Simulation summary

1. beta-MoSi₂, Alᵢ: r2SCAN with HSE06 band edges (remark: an unsure finite-size correction; a charge may not be stable; a lower state may be missing; the guest may have taken a host atom's site; this method missed its lab check) (+3/+2) triple donor level above the valence band 0.20 eV, (+3/+2) triple donor level below the conduction band 0.34 eV, (+2/+1) double donor level above the valence band 0.26 eV, (+2/+1) double donor level below the conduction band 0.28 eV
2. ferroelectric LiTaO₃ (space group R3c, #161), La_Ta: r2SCAN with HSE06 band edges (remark: less sure for a partly filled d or f shell; an unsure finite-size correction; the host's gap is unsure) (+4/+2) transition level above the valence band 1.11 eV, (+4/+2) transition level below the conduction band 4.33 eV